MnFe4Pt3Co4 [Pmmm] by DFT (PBEsol) (remark: doubtful: it relaxed to a cell whose proportions differ from the given one's by over 8%) → magnetic moment per atom 1.78 μ_B/atom
CrPd6Zn [No. 123], parallel spin alignment by DFT (PBEsol) → max. atomic spin moment ms 2.392 Bohr magnetons, average DOS within approximately ±0.4 eV of the Fermi level 1.049 states/eV per atom, spin polarisation near the Fermi level 30.93 %
Ga7P6Sb [No. 160] by PET-OMat-S (machine-learned potential) → bulk modulus B 68 GPa
C18H12N2O2 [No. 5], under 6 GPa by PET-OMat-S+D3(BJ) (machine-learned potential) (remark: without LO-TO splitting) → maximum zone-center phonon frequency (no LO-TO splitting) 3227 1/cm